DFT results

| Crystal | Case | Functional | Remark | Optical permittivity along a | Optical permittivity along b | Optical permittivity along c |
|---|---|---|---|---|---|---|
| perovskite BaTiO3 with 1 Y and 1 Ta both substituting for Ti per 8 formula units | most favorable arrangement found, cell and ions relaxed, space group Cm (No. 8), referred to pseudo-cubic axes a ≤ b ≤ c | PBEsol on r²SCAN+rVV10 geometries | this method missed its lab check | 5.45 | 5.45 | 5.17 |